DFT results

compound	space group	system	theory	remark	theoretical VBM–CBM gap [eV]	experimental value
WHfZr$_4$N$_6$	C2/m	-	DFT-r2SCAN	-	0.00	-
GaAl4N5	I-4	+2% uniaxial strain along [110]	DD-r²SCANH	-	5.26	-
Sb$_2$STe$_2$	P2/m	-1% strain applied along the [010] axis	HSE06+D3	-	0.52	-
BiInTlH	P3m1	-	r²SCAN+rVV10	-	0.37	-
Al$_5$Cu$_2$Ni$_2$Co	P4mm	-	DFT (LDA)	-	0.00	-
Al$_5$FeCr$_4$	P4/mmm	-	DFT-r2SCAN	-	0.00	-
InSb$_3$S$_2$Se$_2$Te$_2$	Cm	in the BiSb$_3$S$_2$Se$_2$Te$_2$ lattice	HSE06+D3(BJ)	-	0.50	-
Co$_8$WTa$_3$	R3m	ISPIN = 1	DFT-HSE06	-	0.00	-
Ni$_2$Ru$_3$Mo	Amm2	-2% strain applied along the [100] axis	HISS	-	0.00	-
Ga$_2$AuCoLa	P4/nmm	-	DFT-HSE06	-	0.00	-
Ni$_4$Co$_2$FeMn	Pmm2	-	DFT (LDA)	-	0.00	-
Al$_4$Ni$_5$Mo	P4/mmm	ε$_{biax}$ = +1% in the (001) plane	DFT (LDA)	-	0.00	-
AgLa$_4$S$_7$	C2/m	-	DFT-PBEsol	-	0.00	-
Pd$_8$Te	I4/mmm	-	DFT-HSE06	-	0.00	-
Al$_5$Mn$_2$Sc	I4/mmm	ε$_{biax}$ = +1.6% in the (001) plane	DFT (LDA)	-	0.00	-
C$_{28}$H$_{26}$N$_4$S$_4$	P$\bar{1}$	under 3 GPa	MVS	-	0.77	-
Fe2Cu3Ge	P63/mmc	-	PBEsol+DMFT	-	0.00	-
Bi$_2$Sn$_2$Ca	P6$_3$/mmc	-	AK13	-	0.00	-
MnVBaP$_2$	I$\bar{4}$m2	biaxially strained by -2.25% in the (001) plane, cell otherwise fixed	DFT-HSE06	doubtful	0.00	-
C$_{12}$Cl$_8$N$_4$S$_2$	C2/m	under 3 GPa	HSE06+D3	-	0.96	-
AlCuPt$_2$	Pmmm	-	DFT-r2SCAN	-	0.00	-
Nb$_6$C	P$\bar{3}$1m	-	HSEsol	-	0.00	-
NiAs-type SnIr	P6$_3$/mmc	under 3 GPa	sX-LDA	-	0.00	-
NiNa$_2$O$_2$	Immm	-	DFT-PBEsol	-	0.55	-
AgCu$_2$La$_8$	C2/m	-	DFT-HSE06	-	0.00	-
AlZnHf$_2$	Pmmm	-	r²SCAN+D3(BJ)-ATM+SOC	-	0.00	-
Al$_4$As$_3$Sb	R3m	-1% strain applied along the [0001] axis	DFT-r2SCAN	-	0.98	-
Sn$_3$Cd$_3$S$_4$Se$_2$	C2/m	-	N12-SX	-	0.63	-
alpha-PbO2-type GeO$_2$	-	-	DFT-HSE06	-	4.06	GeO2 (amorphous): optical gap 5.6 eV (absorption edge, fused glass)
NiRhVTa$_5$	P1	-	DFT-r2SCAN	-	0.00	-
Pt$_4$Zr$_4$SiGe$_3$	Pm	-	DFT-HSE06	-	0.00	-
AgAuS2	C2/m	+2.25% biaxial strain in the (010) plane	PBEsol+D3(BJ)	-	0.00	-